First-principles data

- Ag3Sn4 in Amm2: DFT (PBEsol) density of states within about 0.2 eV of the Fermi level 0.366 states/eV per atom